First-principles data

| Formula | Case | Theory | Remark | Deformation energy of the sheet [eV] |
|---|---|---|---|---|
| Ta (single atom) / free-standing pristine hexagonal SiO2 bilayer | at the saddle point for penetration through the sheet | r2SCAN+rVV10 | a lower path may be missing | 0.58 |
| single W atom on freestanding 1T-HfS2 monolayer with one S vacancy in the top S layer | at the saddle point for penetration through the sheet | r2SCAN+rVV10 | - | 4.23 |
| Pd adatom on a free-standing 1H-MoSe2 monolayer with two neighbouring V_Se2 column vacancies, top and bottom Se missing in each | at the saddle point for penetration through the sheet | r2SCAN+rVV10 | - | 0.46 |
| h-BN monolayer, free-standing, with a 21.8° tilt grain boundary of 5- and 7-membered rings with like-atom B-B bonds, and one Cd atom | at the saddle point for penetration through the sheet | r2SCAN+rVV10 | - | 7.91 |